When hydrolysis of the Ge–O bond in the GeO2 cluster model Ge(OH)3-OGeH3 by H2O in aqueous solution (3 further explicit waters, in pure water, an alternative to the lowest path found, associative path) is calculated with ωB97M-V/SMD//B3LYP-D4 (remark: this method missed its lab check), the activation free energy at 25 °C (largest rise from the reactants or any earlier minimum) is 68.4 kJ/mol. When t-phase ZrO2 (P42/nmc) with 12.5% Yb (cation-site basis) and 3.12% compensating O vacancies (O-site basis) (stress-free, one quasi-random Zr28Yb4O62 cell) is calculated with GGA-PBEsol (remark: not checked against measurements; 4f levels left out), the theoretical energy band gap (counting any defect levels) is 3.89 eV. We ran PBE0-D3(BJ)//ωB97X-D3(BJ) on gaseous Ni(NH2) (name: amidonickel) (remark: not checked against measurements; the double hybrid and the other functionals disagree) and found that its IE_ad is 7.50 eV. When defect complex of N_O and F near the interface of amorphous Al2O3 on amorphous InGaZnO4 (0.2 Å into the amorphous InGaZnO4 from interface 1) is calculated with HISS (remark: one site in one model; includes a wider rearrangement of the stack; not checked against measurements), the energy released on binding a free F atom, with the defect in charge state +2 both before and after is 3.52 eV and the energy released on binding a free F atom, with the defect in charge state +1 both before and after is 4.07 eV. When Ti2Sn3 (space group Cmce, No. 64) (r2SCAN structure, axes a < c < b) is calculated with GGA-PBEsol, the mean Fermi velocity v_F is 3.08 ×10⁵ m/s. When β-Ga2O3 (space group C2/m) doped with 3.2×10²¹ cm⁻³ Nb (8.33% substitution on the Ga sublattice) (periodic array of neutral dopants, site beside 6 O, at the undoped r2SCAN lattice, site symmetry m, no spin-orbit coupling) is calculated with TASK on r²SCAN geometries (remark: not checked against measurements; dopant states pin the Fermi level, so the carrier count is an estimate), the M_tot per dopant is 1.96 μ_B, the on-site magnetic moment of niobium is 1.56 μ_B and the magnetization on the sites adjacent to Nb is -0.07 μ_B. We ran HSE06 on interstitial H in amorphous In-Ga oxide (In:Ga = 2:1) (mean over 3 sites with 3 In around the site) (remark: a learned potential made the glass; probably too shallow; leaves out levels buried in the valence band) and found that its ε_occ(H) − E_CBM, q = -1 is -1.92 eV. We ran B3LYP-D4/C-PCM on the first intermediate in the aqueous cleavage of the Si-O bond of Si(OSiH3)3-OH (a cluster model of SiO2) by two HF (3 further explicit waters, etchant at 1 mol/L, its parts already together, associative path; at this point: adduct) and found that its Si-O bond distance (bond to the leaving group) is 1.682 Å, its d(Si–F) of the new bond is 1.747 Å and its angle between the newly formed bond and the leaving-group bond is 89 degrees. We ran GGA-PBEsol on the Co_Ni substitutional defect at the (110) twin boundary in MnP-type NiSi (one solute atom per 0.68 nm²) (remark: not checked against measurements) and found that its E_seg at the most stable segregation site, relative to a substitutional site in bulk NiSi (negative if bound) is -0.03 eV. When one NH3 molecule in non-crystalline SiO2 (at one cell's bottleneck, in a ring of 9 Si and 9 O atoms, centred 1.99 Å from the nearest atom of the undisturbed glass, closest contact H to O 2.14 Å) is calculated with PBE0-D3(BJ) on r²SCAN+rVV10 geometries (remark: not checked against measurements; a learned potential made the glass; a lower path may be missing), the activation energy for permeation, from the gas phase to the top of the easiest path through the glass is 0.18 eV and the diffusion activation energy E_D (maximum along the most favourable pathway through the glass, measured from the most stable site) is 0.81 eV. When a Zn atom (bonded to 4 O at 1.92 to 1.97 Å) in amorphous InGaZnO_x (In/Ga/Zn molar ratio 1/1/4) (defect-free, quenched sample 1) is calculated with LAK on r²SCAN geometries (remark: such values missed their lab check; a learned potential made the glass), the zinc-67 quadrupolar coupling C_Q is 15.5 MHz. We ran r²SCAN ΔSCF on a tungsten–oxygen defect pair (W_Hf–O_i) in HZO (HfZrO4) (space group Pc, No. 7) (polar orthorhombic phase, Hf and Zr in alternate (001) planes, charge 0, on the O site with 2 Hf at 2.04 to 2.13 Å and 1 Zr at 2.17 Å, atom: W with 7 O at 1.84 to 2.22 Å, part of the defect) (remark: such values missed their lab check, which had only other elements) and found that its W 4f BE shift referenced to the tungsten-on-hafnium defect with charge +2 is -0.82 eV, its W 4f initial-state CLS vs. W_Hf (q = +2) is -0.79 eV and its final-state screening term in ΔE_B(W 4f) relative to W_Hf(q = +2) is -0.03 eV. We ran ωB97M-V/C-PCM//B3LYP-D4 on the aqueous reaction HCl + GeH(OH)(GeH3)2 → H2O + GeHCl(GeH3)2 (undissociated molecules at 1 mol/L in pure water, no explicit solvent) (remark: checked against only a few measurements) and found that its Δ_rG(25 °C) is -51.6 kJ/mol. When a vacuum-separated ZrO2 (001) slab containing 6 cation planes and constructed from the tetragonal structure (space group P42/nmc) (indexed on a 3.6 × 3.6 × 5.2 Å cell, with 2 × (O replaced by NH) on each face per 26 Å² cell) is calculated with HSE06 on r²SCAN+rVV10 geometries (remark: not checked against measurements), the surface energy γ (mean of both faces, relative to the crystal and free NH3 and H2O at 0 K) is 2.61 J/m^2, the excess energy over the bulk monoclinic (P21/c) polymorph and free NH3 and H2O molecules at 0 K is 797.8 meV per cation, the bulk energy of the parent phase with respect to monoclinic P21/c bulk is 95.3 meV per cation and the reaction energy relative to the bare film per O replaced by NH, with NH3 consumed and H2O released (negative if favorable) is 1.081 eV. We ran LC-ωPBE-D3(BJ)/SMD//B3LYP-D4 with no outer waters on the substitution step from [Zr(OH)4(H2O)2] + CH4N2O to [Zr(CH4N2O)(OH)4(H2O)] + H2O in water (ligand, in any protonation state: urea) (remark: not checked against measurements, and ωB97M-V/SMD's mean absolute error on binding constants is 8.1 log units) and found that its log10 equilibrium constant (25 °C) is 1.2. When the reaction Zr(NMe2)4 → C8H23N4Zr* + H* (by C-H scission, on the surface's metal atoms; Zr(NMe2)4 = tetrakis(dimethylamido)zirconium) at a full inhibitor layer of acetic acid (bound by AcOH → C2H3O2* + ½ H2; 5.6 per nm²) on clean TiN(100) surface (1.78 nm² cell) is calculated with rev-vdW-DF2//r²SCAN+rVV10 (remark: not checked against measurements; from a constrained structure, not a true saddle), the E_TS relative to the separated reactants is 2.76 eV and the inhibitor-induced shift in transition-state energy (inhibited minus uninhibited surface, each at its best site) is 4.48 eV. We ran ωB97X-D3(BJ) on gaseous InCl3(py)⁺ (doublet, cation of: trichloro(pyridine)indium) and found that its zero-point energy E_ZP is 2.598 eV. When Mo on Nb's site in ferroelectric LiNbO3 (space group R3c) is calculated with DD-RSH-CAM (remark: a charge may not be stable), the luminescence band width at room temperature for capture of a hole by the defect with charge 0 is 0.79 eV. We ran r²SCAN on complex of one Si atom on an Rh site and one Rh vacancy in Rh2Si (space group Pnma, No. 62) (remark: this method missed its lab check on diffusion in compounds) and found that its migration energy E_m (∥ c) is 1.26 eV, its c-axis diffusion activation energy Q, E_f + E_m, stoichiometric composition at 300 °C is 5.08 eV and its migration energy along c, referenced to the lowest-energy metastable state on the migration path is 1.18 eV. We ran HSE06 on a silicon vacancy defect in hafnon (hafnium silicate) (charge -1, spin 1/2, about C1 symmetry, nucleus: Hf with 8 O at 1.95 to 2.36 Å, 4.26 Å from the atom with the most spin) and found that its Voronoi atomic spin population ρ is 0.002 electrons and its integrated d spin density inside the atomic PAW sphere is 0.002 electrons. When t-BaTiO3(001) (space group P4mm) between Ir-terminated IrAl(001) electrodes in short circuit (16 cation planes thick, ending in TiO2 below and BaO above, CsCl-type IrAl strained to fit the film, abrupt single-domain model) is calculated with r²SCAN+rVV10 (remark: not checked against measurements; the electrode is strained by up to 6.2%; carriers spilled into the film in r2SCAN+rVV10, so barriers and fields reflect a pinned band edge, not the interface), the interface-averaged electron Schottky barrier in the up-polarized state minus that in the down-polarized state is 0.73 eV and the bias V_TE on the top electrode for degenerate ±P states (linear approximation) is 0.74 V. When the aqueous binding of C3H2O4²⁻ to [Sn(H2O)5]²⁺ yielding [Sn(C3H2O4)(H2O)2] + 3 H2O (ligand, in any protonation state: malonate) is calculated with DLPNO-CCSD(T)/CBS//B3LYP-D4 plus ωB97M-V/SMD solvation with no outer waters (remark: the same calculation in ωB97M-V/SMD missed its lab check; the method's mean absolute error on like measurements is 9.5 log units), the log10 of the complex formation constant at 25 °C is 23.5. When interstitial hafnium in diamond cubic silicon (charge +2, spin 1, about C3v symmetry, nucleus: Si with 4 Si at 2.33 to 2.36 Å, 4.85 Å from the atom with the most spin, mean of 3 alike) is calculated with DD-PBE0 on HSE06 geometries (remark: the ground state is unsure), the Voronoi atomic spin population ρ is 0.013 electrons. We ran CCSD(T)//ωB97X-D3(BJ) on the gas-phase dissociative ionization e⁻ + SeO2Br → SeOBr + O⁺ + 2 e⁻ (remark: not checked against measurements) and found that its thermochemical threshold at 0 K is 16.01 eV.